formula & symmetry & system & method & E$_{surf}$ [J m⁻²] \\
\hline
Ti$_2$CrRh (110) surface & P4/mmm, no. 123 & film thickness 10.6 Å & r²SCAN+rVV10 & 2.3 \\